First-principles data

Na$_{3}$MnZr$_{2}$Se$_{6}$ (C2/m) | r²SCAN | mean net atomic charge of Na from Bader analysis 0.86 e | mean net atomic charge of Mn from Bader analysis 1.18 e | mean net atomic charge of Zr from Bader analysis 1.98 e | mean net atomic charge of Se from Bader analysis -1.29 e
barium calcium palladium silicide BaCaPdSi3 (No. 69) | r²SCAN | CIELAB lightness L* 66 | color coordinate a* 3 | yellowness (b*) -1 | chroma (C*$_{ab}$) 3
Ca$_{6}$N$_{3}$H$_{2}$Br (P$\bar{3}$m1) | r²SCAN | pressure coefficient of the band gap dE_g/dP -8.6 meV/GPa | computed band gap volume deformation potential 0.47 eV | computed direct-gap volume deformation potential a$_{V}$ 0.47 eV | modulus of hydrostatic compression 54.8 GPa
Sr$_{3}$Pd$_{4}$Si$_{2}$ (C2/m) | r²SCAN | C$_{46}$ 8.9 GPa